{"compound": "BaCaCdAg", "space_group": "Amm2", "method": "DFT-HSE06", "remark": "doubtful: it includes the strain energy of another functional's geometry", "E_f [eV per atom]": -0.3}
{"compound": "HfZr3CN3", "space_group": "Pm-3m", "method": "DFT (LDA)", "E_f [eV per atom]": -1.9}
{"compound": "Nb2Ge", "space_group": "P-62m", "method": "PET-OMAD-S (machine-learned potential)", "E_f [eV per atom]": -0.4}
{"compound": "Rb2ZrCl2I4", "space_group": "C2/m", "method": "DFT-HSE06", "E_f [eV per atom]": -1.7}
{"compound": "ZrVS4", "space_group": "Cm", "method": "r2SCAN+D3(BJ)", "E_f [eV per atom]": -1.3}
{"compound": "Zn2SiO4", "space_group": "P-3m1", "method": "DFT-r2SCAN", "E_f [eV per atom]": -2.1, "measured": "Zn2SiO4 (R-3): formation enthalpy -1636.7 kJ/mol (298 K)"}
{"compound": "RbMgAsBr5Cl", "space_group": "P1", "method": "PET-OMat-S (machine-learned potential)", "E_f [eV per atom]": -1.3}
{"compound": "Ga2Al2N3As", "space_group": "Cmm2", "method": "LAK", "remark": "doubtful: it includes the strain energy of another functional's geometry", "E_f [eV per atom]": -0.6}
{"compound": "AuBeAs", "space_group": "P63mc", "method": "DFT-HSE06", "remark": "doubtful: it includes the strain energy of another functional's geometry", "E_f [eV per atom]": -0.1}
{"compound": "Ga3AlSbAs3", "space_group": "Amm2", "method": "MACE-MPA-0 (machine-learned potential)", "E_f [eV per atom]": -0.3}
{"compound": "Li2NaInI4", "space_group": "P2/m", "method": "DFT-r2SCAN", "E_f [eV per atom]": -1.3}
{"compound": "BaCu2O2", "space_group": "I41/amd", "method": "DFT-PBEsol", "E_f [eV per atom]": -1.4}
{"compound": "Cs2Bi2O5", "space_group": "P1", "method": "DFT-PBEsol", "E_f [eV per atom]": -1.3}
{"compound": "TiNbAlC", "space_group": "P63mc", "method": "PET-OMAD-S (machine-learned potential)", "E_f [eV per atom]": -0.7}
{"compound": "SnGe9", "space_group": "I-4m2", "method": "DFT-PBEsol", "E_f [eV per atom]": 0.0}
{"compound": "Fe2IrZn", "space_group": "P4/mmm", "method": "SevenNet-0 (machine-learned potential)", "E_f [eV per atom]": -0.1}